Computed values

ScRh6Ge4 in P-6m2; DFT (r2SCAN); small-sphere absorption in water over the 400–700 nm range 15 μm²/μm³; small-sphere absorption in water over the 700–1350 nm range 4.5 μm²/μm³
Mg3Ni2Sc2 in Cmmm; DFT (r2SCAN); small-sphere absorption in water over the 400–700 nm range 16 μm²/μm³; small-sphere absorption in water over the 700–1350 nm range 4.3 μm²/μm³
C2NOTi4 in P2/m; DFT (r2SCAN); small-sphere absorption in water over the 400–700 nm range 23 μm²/μm³; small-sphere absorption in water over the 700–1350 nm range 7.5 μm²/μm³
Bi2MgSc6 in P-62m; DFT (r2SCAN); small-sphere absorption in water over the 400–700 nm range 18 μm²/μm³; small-sphere absorption in water over the 700–1350 nm range 6.5 μm²/μm³
Mo3TaTi2 in Cmmm; DFT (r2SCAN); small-sphere absorption in water over the 400–700 nm range 14 μm²/μm³; small-sphere absorption in water over the 700–1350 nm range 4.1 μm²/μm³
ScPd3Ga2 in P-3m1; DFT (r2SCAN); small-sphere absorption in water over the 400–700 nm range 22 μm²/μm³; small-sphere absorption in water over the 700–1350 nm range 6.8 μm²/μm³
Ge4La2Pd3Pt in P-4m2; DFT (r2SCAN); small-sphere absorption in water over the 400–700 nm range 24 μm²/μm³; small-sphere absorption in water over the 700–1350 nm range 6.5 μm²/μm³
BiZn2IrO8 in Cmmm; DFT (r2SCAN); small-sphere absorption in water over the 400–700 nm range 17 μm²/μm³; small-sphere absorption in water over the 700–1350 nm range 6.5 μm²/μm³
Pd2RhY4 in R-3m; DFT (r2SCAN); small-sphere absorption in water over the 400–700 nm range 27 μm²/μm³; small-sphere absorption in water over the 700–1350 nm range 7.3 μm²/μm³
ScZr2NbO in P4/mmm; DFT (r2SCAN); small-sphere absorption in water over the 400–700 nm range 16 μm²/μm³; small-sphere absorption in water over the 700–1350 nm range 4.5 μm²/μm³
Ba2Rh3 in Cmce; DFT (r2SCAN); small-sphere absorption in water over the 400–700 nm range 16 μm²/μm³; small-sphere absorption in water over the 700–1350 nm range 4.1 μm²/μm³
InIrNiZn in F-43m; DFT (r2SCAN); small-sphere absorption in water over the 400–700 nm range 21 μm²/μm³; small-sphere absorption in water over the 700–1350 nm range 6.6 μm²/μm³
β-brass (CuZn); DFT (r2SCAN); small-sphere absorption in water over the 400–700 nm range 27 μm²/μm³; small-sphere absorption in water over the 700–1350 nm range 0.40 μm²/μm³
Al3RhZn in P21/c; DFT (r2SCAN); small-sphere absorption in water over the 400–700 nm range 8.0 μm²/μm³; small-sphere absorption in water over the 700–1350 nm range 2.8 μm²/μm³
Ga7La2Zn in P-4m2; DFT (r2SCAN); small-sphere absorption in water over the 400–700 nm range 11 μm²/μm³; small-sphere absorption in water over the 700–1350 nm range 3.6 μm²/μm³
CaNiP2V in I-4m2; DFT (r2SCAN); small-sphere absorption in water over the 400–700 nm range 17 μm²/μm³; small-sphere absorption in water over the 700–1350 nm range 5.3 μm²/μm³